hydrogen-covered silicon (110), band of the Si-H stretch of SiH bonded to Ge and two Si (2 modes per cell) at the reacting site before the step H* + H* → H2(g) (at two bonded surface atoms (Si-H and Ge-H)), 1.3 nm² cell
functional: rev-vdW-DF2
harmonic wavenumber (intensity-weighted mean): 2075 cm-1

monoclinic hafnium oxide in P2₁/c, no. 14, S–H complex (S_O–Hᵢ), charge -1, at a 3-fold site of O, C1 symmetry, local vibrational mode: the 2nd highest of 3
functional: DFT-r2SCAN
harmonic wavenumber: 1207 cm-1
harmonic wavenumber (D in place of the defect's H): 871 cm-1

low quartz (silica), P–H complex (P_Si–Hᵢ), charge 0, C1 symmetry, local vibrational mode: the highest of 6, mainly a stretch of P-H
functional: RPBE at r2SCAN's lattice
harmonic wavenumber: 2423 cm-1

NH₂/NH-terminated β-Si₃N₄(0001) (6.0 NH₂ nm⁻², 6.0 NH nm⁻²), band of the bend of NH bonded to two Si (the 4th highest in wavenumber of 4 such; one mode per cell) at the reacting site after the step N-H* + Si(nPr)Cl3 → N-Si(nPr)Cl2* + HCl, 1.5 nm² cell
functional: rev-vdW-DF2
remark: such values missed their lab check in r2SCAN+rVV10; the product may have lower forms
harmonic wavenumber: 937 cm-1

zinc-blende Si₀.₅Ge₀.₅, N incorporated on the Si sublattice (N_Si), an ordered alloy, charge +1, Td symmetry, local vibrational mode: the only one, 3-fold degenerate
functional: DFT-r2SCAN
harmonic wavenumber: 424 cm-1
harmonic wavenumber (64-site cell, one k-point): 421 cm-1

hydroxylated α-Al₂O₃(0001) (15.3 bridging OH/nm²), band of the skeletal bend at Mo bonded to five F and O (one mode per cell) at the reacting site before the step O-MoF5* + H2O → O-MoF4(OH)* + HF (earlier: MoF6 binds at O-H and loses F as HF), 1.4 nm² cell
functional: rev-vdW-DF2
remark: such values missed their lab check in r2SCAN+rVV10; less sure, as it couples to atoms that were held
harmonic wavenumber: 309 cm-1

hydroxylated (111) facet of bixbyite-structured In₂O₃ with 3.4 bridged OH groups/nm², band of the bend of OH bonded to Hf and In (the lower in wavenumber of 2 such; one mode per cell) at the reacting site after the step O-H* + HfCl4 → O-HfCl3* + HCl, 1.8 nm² cell
functional: rev-vdW-DF2
remark: such values missed their lab check in r2SCAN+rVV10; noisy force constants; the product may have lower forms
harmonic wavenumber: 497 cm-1